Calculated properties

Task: estimate the DFT-r2SCAN result for Pb8S7Se in P2/m (-1.5% biaxial strain in the (001) plane).
Answer: strain energy 3.263 meV/atom and average in-plane stress (tensile positive) -1.278 GPa

Task: estimate the PET-OMAD-S (machine-learned potential) result for tetragonal HfZrGe2O8 in P422 (-2.4% biaxial strain parallel to (001)).
Answer: strain energy 16.92 meV/atom and average in-plane stress (tensile positive) -11.44 GPa

Task: estimate the PET-OMAD-S (machine-learned potential) result for ZrMo5N6 in C2/m (-0.8% biaxial strain in the (001) plane).
Answer: strain energy 2.222 meV/atom and average in-plane stress (tensile positive) -4.490 GPa

Task: estimate the PBE+D3(BJ) result for cubic lanthanum aluminum oxide in Pm-3m (+3% biaxial strain parallel to (111)).
Answer: strain energy 26.11 meV/atom and average in-plane stress (tensile positive) 12.34 GPa

Q: What does GFN1-xTB (tight binding) give for SnGe in F-43m (-0.5% uniaxial strain along [111])?
A: The strain energy is 0.138 meV/atom and the axial stress under uniaxial loading (tensile positive) is -0.333 GPa.

Q: What does PET-MAD-S 1.6 (machine-learned potential) give for Hf5Nb3C8 in P4/mmm (-0.75% biaxial strain in the (100) plane)?
A: The strain energy is 2.176 meV/atom and the average in-plane stress (tensile positive) is -3.940 GPa.

Task: estimate the DFT-PBE result for Ga2Al2N2AsP in P2 (+1% biaxial strain in the (001) plane).
Answer: strain energy 1.650 meV/atom and average in-plane stress (tensile positive) 1.602 GPa

Q: What does rigid-ion Morse (force field) give for MgZn3O4 in Cm (-0.5% uniaxial strain along [001])?
A: The strain energy is 0.088 meV/atom and the axial stress under uniaxial loading (tensile positive) is -0.484 GPa.

Q: What does GFN1-xTB (tight binding) give for monoclinic ordered Si0.5Ge0.375Sn0.125 in Pm (+2% biaxial strain parallel to (001))?
A: The strain energy is 8.172 meV/atom and the average in-plane stress (tensile positive) is 2.664 GPa.

Task: estimate the DFT (LDA) result for a sheet of PbO (+1.5% uniaxial strain in its plane, at right angles to a shortest lattice vector).
Answer: strain energy -0.041 meV/atom and 2D uniaxial stress σ (positive in tension) -0.069 N/m

Q: What does DFT-PBE give for Sc3AlN4 in Cmmm (-1% uniaxial strain along [001])?
A: The strain energy is 1.298 meV/atom and the axial stress under uniaxial loading (tensile positive) is -3.892 GPa.

Task: estimate the DFT-PBEsol result for rutile stannic oxide (+2% (001) biaxial strain, out-of-plane dimension fixed).
Answer: strain energy 10.32 meV/atom and average in-plane stress (tensile positive) 6.850 GPa

Q: What does DFT-PBEsol give for monoclinic BaPbN2C2S2Cl2 in Pm (-0.8% [010] uniaxial strain)?
A: The strain energy is 0.154 meV/atom and the axial stress under uniaxial loading (tensile positive) is -0.215 GPa.

Task: estimate the DFT-PBE result for monoclinic La4S5O in Cm (-2.4% biaxial strain parallel to (001)).
Answer: strain energy 7.867 meV/atom and average in-plane stress (tensile positive) -2.056 GPa

Q: What does PET-MAD-S 1.6+D3(BJ) (machine-learned potential) give for orthorhombic InGaAl4As6 in C222 (+2.4% biaxial strain parallel to (001))?
A: The strain energy is 7.882 meV/atom and the average in-plane stress (tensile positive) is 2.222 GPa.

Task: estimate the MACE-MPA-0+D3(BJ) (machine-learned potential) result for trigonal HfSSe in P3m1 (-1% biaxial strain parallel to (0001)).
Answer: strain energy 2.205 meV/atom and average in-plane stress (tensile positive) -1.585 GPa

Task: estimate the Stillinger-Weber (force field) result for wurtzite ZnS in P63mc (+1.5% uniaxial strain along [0001]).
Answer: strain energy 0.873 meV/atom and axial stress under uniaxial loading (tensile positive) 0.936 GPa

Task: estimate the DFT (LDA) result for CdHgSe2 in P-4m2 (-1.5% biaxial strain in the (001) plane).
Answer: strain energy 1.487 meV/atom and average in-plane stress (tensile positive) -0.585 GPa

Q: What does MACE-MPA-0 (machine-learned potential) give for rhombohedral cobalt(III) fluoride (CoF3) in R-3c (+1.8% [11-20]/[0001] shear strain)?
A: The strain energy is 0.599 meV/atom and the shearing stress is 0.784 GPa.

Task: estimate the PET-OMAD-S (machine-learned potential) result for SiO2 in I4/mmm (-3% uniaxial strain along [100], other dimensions held).
Answer: strain energy 2.857 meV/atom and axial stress under uniaxial loading (tensile positive) -1.226 GPa

Task: estimate the rigid-ion Morse (force field) result for monoclinic zirconium oxide in P21/c (-1.6% biaxial strain parallel to (100)).
Answer: strain energy 8.701 meV/atom and average in-plane stress (tensile positive) -7.466 GPa

Q: What does MACE-MPA-0 (machine-learned potential) give for YNbO4 in I-4m2 (+2.4% biaxial strain in the (100) plane, other dimensions held)?
A: The strain energy is 16.63 meV/atom and the average in-plane stress (tensile positive) is 6.759 GPa.

Task: estimate the SevenNet-l3i5+D3(BJ) (machine-learned potential) result for monoclinic W3MoSe6Te2 in Pm (-2.4% biaxial strain parallel to (001)).
Answer: strain energy 14.41 meV/atom and average in-plane stress (tensile positive) -4.660 GPa

Q: What does PBE+D3(BJ) give for Mo2SSe3 in P3m1 (-0.75% biaxial strain in the (0001) plane)?
A: The strain energy is 1.589 meV/atom and the average in-plane stress (tensile positive) is -1.730 GPa.

Task: estimate the DFT-PBEsol result for monoclinic SnGe4SeTe4 in Cm (+2% biaxial strain parallel to (010)).
Answer: strain energy 5.511 meV/atom and average in-plane stress (tensile positive) 1.658 GPa

Task: estimate the DFT-PBE result for rhombohedral ordered In1.5Al0.5O3 in R3 (-2.4% [0001] uniaxial strain).
Answer: strain energy 4.174 meV/atom and axial stress under uniaxial loading (tensile positive) -4.475 GPa

Task: estimate the DFT-PBEsol result for Au3InBi in P2/m (-1% biaxial strain in the (001) plane) (remark: doubtful).
Answer: strain energy 1.034 meV/atom

Task: estimate the Stillinger-Weber (force field) result for tetragonal ordered Hg0.5Zn0.5Te in P-4m2 (uniaxial [001] strain of -4.5%, laterally clamped).
Answer: strain energy 13.08 meV/atom and axial stress under uniaxial loading (tensile positive) -3.132 GPa

Task: estimate the SevenNet-0 (machine-learned potential) result for a sheet of WMo3SSe7 (+2% biaxial strain in its plane).
Answer: strain energy 10.22 meV/atom and avg. in-plane σ2D (tension > 0) 2.499 N/m

Q: What does PET-MAD-S 1.6 (machine-learned potential) give for monoclinic GaAlO3 in P21 (-0.75% [100] uniaxial strain)?
A: The strain energy is 0.230 meV/atom and the axial stress under uniaxial loading (tensile positive) is -0.708 GPa.

Task: estimate the DFT-PBEsol result for a 2D sheet of molybdenum(IV) sulfide (MoS2) (biaxial in-plane strain ε = -1.6%).
Answer: strain energy 8.677 meV/atom and avg. in-plane σ2D (tension > 0) -2.956 N/m

Q: What does MACE-MPA-0 (machine-learned potential) give for Ti2Cr2AlN3 in P63mc (-4.5% biaxial strain in the (0001) plane)?
A: The strain energy is 48.41 meV/atom and the average in-plane stress (tensile positive) is -17.64 GPa.